Calculated properties

Within r2SCAN + SOC, Mn2WO5 [C2/c] is found to have a magnetocrystalline anisotropy constant of 0.068 MJ/m³ and a MAE of 0.020 meV per magnetic atom.